First-principles data

Formula, Space group, System, Theory, Remark, Result
palladium diantimonide, "Pnnm, orthorhombic", uniaxial strain ε = +2.4% along [010], HSE, -, "density of states within about 0.2 eV of the Fermi level 0.378 states/eV per atom; energy relative to the unstrained cell 6.846 meV/atom; uniaxial stress, positive in tension 3.498 GPa"
TaZr3, Pmm2, -, r²SCAN, -, "density of states within about 0.2 eV of the Fermi level 1.047 states/eV per atom; mean Fermi velocity 3.381 10⁵ m/s; Drude plasma energy (mean over directions) 4.443 eV; resistivity times mean free path, ρλ (mean over directions) 10.61 10⁻¹⁶ Ω m²"
ZrPtSe2Te2, P3m1, -, r2SCAN+D3(BJ), -, density of states within about 0.2 eV of the Fermi level 0.171 states/eV per atom
Ta5Fe, "P4/mmm, tetragonal", (100) in-plane biaxial strain of -1.2%, r²SCAN, -, "density of states within about 0.2 eV of the Fermi level 0.866 states/eV per atom; spin polarisation near the Fermi level 5.31 %; largest spin moment on one atom 1.696 μB; energy relative to the unstrained cell 4.260 meV/atom; mean in-plane stress, positive in tension -3.135 GPa"
GaGe, "P4/nmm, tetragonal", same cell size and shape as SnGe, HSE, doubtful, density of states within about 0.2 eV of the Fermi level 0.422 states/eV per atom; mean Fermi velocity 10.81 10⁵ m/s
BaCaAu2, P4/mmm, -, LDA+SOC, -, density of states within about 0.2 eV of the Fermi level 0.731 states/eV per atom
In2B3As2Sb3, "R3m, rhombohedral", -, LDA, -, density of states within about 0.2 eV of the Fermi level 0.192 states/eV per atom
MoPt, "Pmma, orthorhombic", -, LDA, -, density of states within about 0.2 eV of the Fermi level 0.704 states/eV per atom; mean Fermi velocity 3.840 10⁵ m/s
VRu2Zn, "Fm-3m, cubic", at 10 GPa, LDA, -, density of states within about 0.2 eV of the Fermi level 0.898 states/eV per atom; mean Fermi velocity 3.326 10⁵ m/s
NiAu, P4/nmm, at 4 GPa, LDA, -, density of states within about 0.2 eV of the Fermi level 1.141 states/eV per atom; mean Fermi velocity 2.199 10⁵ m/s; spin polarisation near the Fermi level -56.64 %; largest spin moment on one atom 0.425 μB
Nb2NiSi2, "Immm, orthorhombic", -, MS-PBEl, -, density of states within about 0.2 eV of the Fermi level 0.274 states/eV per atom
CuPdIn, "C2/m, monoclinic", same cell size and shape as PtPdIn, r²SCAN, -, "density of states within about 0.2 eV of the Fermi level 0.374 states/eV per atom; Drude plasma energy (mean over directions) 7.409 eV; resistivity times mean free path, ρλ (mean over directions) 8.944 10⁻¹⁶ Ω m²"